* tetragonal LaPtSn2Si in I4mm: DFT (PBEsol) atomic volume 22.4 Å³/atom
* rhombohedral BaZnInSn in R3m: PET-OMat-S (machine-learned potential) elastic tensor component C44 22.49 GPa, ν_H 0.283, v_L (polycrystal) 3.002 km s⁻¹, polycrystalline shear wave velocity 1.653 km s⁻¹, elastic Debye temperature θ_D 174.5 K
* tetragonal MoZn2Ga in P4/mmm: RPA@r2SCAN ΔH_f -0.07 eV per atom
* orthorhombic Ni5AgSn2 in Amm2: optB88-vdW near-Fermi-level density of states (DOS, window half-width ≈ 0.2 eV) 0.623 states/eV per atom